DFT results

orthorhombic SrY$_{3}$Se$_{4}$ (Cmmm) by r²SCAN+rVV10 => CIE L* 66, CIELAB a* (+ red, − green) 19, b* 64, CIELAB chroma C* 67
orthorhombic MgAg$_{6}$Zn$_{5}$ (Cmmm) by DFT (r2SCAN) => CIE L* 83, CIELAB a* (+ red, − green) 14, b* 3, CIELAB chroma C* 14
Ba2Ag4ZnGa3 (P-4m2) by DFT (r2SCAN) => CIE L* 86, CIELAB a* (+ red, − green) -3, b* 3, CIELAB chroma C* 4
hexagonal Zr$_{5}$Sn$_{3}$B (P6$_{3}$/mcm) by DFT (r2SCAN) => CIE L* 77, CIELAB a* (+ red, − green) -3, b* 3, CIELAB chroma C* 4
tetragonal La$_{2}$InAl$_{2}$ (P4/mbm) by DFT (r2SCAN) => CIE L* 82, CIELAB a* (+ red, − green) 2, b* 2, CIELAB chroma C* 3
cubic BaCoGa$_{3}$ (Pm-3m) by DFT (r2SCAN) => CIE L* 76, CIELAB a* (+ red, − green) 3, b* -5, CIELAB chroma C* 6
Ce3Ni2Sn7 (Cmmm) by DFT (r2SCAN) => CIE L* 79, CIELAB a* (+ red, − green) 0.00, b* 4, CIELAB chroma C* 4
orthorhombic BaAgSi (Immm) by DFT (r2SCAN) => CIE L* 75, CIELAB a* (+ red, − green) 2, b* 10, CIELAB chroma C* 10
Fr2TlBr4 (I4/mmm) by r²SCAN+rVV10 => CIE L* 38, CIELAB a* (+ red, − green) -2, b* 9, CIELAB chroma C* 9
Mg3Ni2Ge (Fd-3m) by DFT (r2SCAN) => CIE L* 83, CIELAB a* (+ red, − green) 2, b* 2, CIELAB chroma C* 3
CrMn2B6 (Immm) by DFT (r2SCAN) => CIE L* 76, CIELAB a* (+ red, − green) 0.00, b* 2, CIELAB chroma C* 2
trigonal La$_{9}$Al$_{3}$O$_{2}$ (P-3m1) by DFT (r2SCAN) => CIE L* 82, CIELAB a* (+ red, − green) 1, b* 1, CIELAB chroma C* 1
monoclinic Zr$_{2}$RhCu (P2$_{1}$/m) by DFT (r2SCAN) => CIE L* 77, CIELAB a* (+ red, − green) 1, b* 4, CIELAB chroma C* 5
monoclinic Hf$_{4}$Ni$_{3}$Ir (Pm) by DFT (r2SCAN) => CIE L* 78, CIELAB a* (+ red, − green) -2, b* 4, CIELAB chroma C* 5
ZrTa2Pd9 (I4/mmm) by DFT (r2SCAN) => CIE L* 77, CIELAB a* (+ red, − green) 1, b* -3, CIELAB chroma C* 3
cubic YMgIrPd (F-43m) by DFT (r2SCAN) => CIE L* 82, CIELAB a* (+ red, − green) 0.00, b* 10, CIELAB chroma C* 10
ThBe13 (Fm-3c) by DFT (r2SCAN) => CIE L* 75, CIELAB a* (+ red, − green) -1, b* 0.00, CIELAB chroma C* 1
hexagonal Y$_{3}$Rh$_{9}$Sn$_{3}$As$_{2}$ (P-62m) by DFT (r2SCAN) => CIE L* 76, CIELAB a* (+ red, − green) 2, b* 2, CIELAB chroma C* 2
rhombohedral Sc$_{4}$MgPdGa$_{2}$ (R-3m) by DFT (r2SCAN) => CIE L* 77, CIELAB a* (+ red, − green) 2, b* 3, CIELAB chroma C* 4
orthorhombic Ca$_{2}$Pd$_{3}$ (Immm) by DFT (r2SCAN) => CIE L* 75, CIELAB a* (+ red, − green) -4, b* -1, CIELAB chroma C* 4
Mg3IrCu2In3 (P-62m) by DFT (r2SCAN) => CIE L* 86, CIELAB a* (+ red, − green) 0.00, b* 4, CIELAB chroma C* 4
orthorhombic Y$_{3}$RhIr$_{2}$Al$_{2}$Sn (Amm2) by DFT (r2SCAN) => CIE L* 75, CIELAB a* (+ red, − green) -1, b* -5, CIELAB chroma C* 5
orthorhombic Y$_{3}$Ag$_{4}$Ge$_{2}$Si$_{2}$ (Immm) by DFT (r2SCAN) => CIE L* 74, CIELAB a* (+ red, − green) 0.00, b* 0.00, CIELAB chroma C* 0.00
rhombohedral La$_{2}$Pd$_{6}$SnB (R-3m) by DFT (r2SCAN) => CIE L* 75, CIELAB a* (+ red, − green) -2, b* 7, CIELAB chroma C* 7